O interstitial in low-density amorphous InGaZnO4 (5.24 g/cm³), mean over sites; r2SCAN (remark: a learned potential made the glass; not checked against measurements, and a related check on crystals missed; the RPA puts such levels lower in energy); transition level below conduction band (0/-2) 0.90 eV